Computed values

| Crystal | System | Functional | Remark | Result |
|---|---|---|---|---|
| dimerized Ge(100) (2×1) fully covered by OH/H pairs, one per dimer, with the OH groups in line along one side of the row | O atom (bonded to Mo; accepting an H bond from O; one of 2 alike) of intact adsorbed MoO2Cl2, coverage = 0.78/nm2 | r²SCAN+rVV10 | - | bond length O-Mo 1.70 Å; hydrogen-bond length from H to its acceptor (accepted from O) 1.95 Å; height above the adsorbate-free surface's top heavy atom 1.3 Å |
| W(110), with half a layer of O in threefold hollows (2×1) | O atom (in ClMoO2; bonded to Mo, and to W of the surface) of reacted MoO2Cl2 (split into ClMoO2 (on W) and Cl (on W)), coverage 0.88 per nm² | r²SCAN+rVV10 | other products may be lower | bond length O-Mo 1.72 Å; bond length O-W (to the surface) 2.23 Å; height above the adsorbate-free surface's top heavy atom 1.2 Å |